Simulation summary

[DD-PBE0 on HSE06 geometries] elemental silicon, Au_Si-Mn_i associate, charge -1, spin 5/2, about C3v symmetry (remark: sensitive to the k-mesh): spin population summed over all Au atoms = 0.07 electrons, spin population summed over all Mn atoms = 3.76 electrons, spin population summed over all Si atoms = 1.17 electrons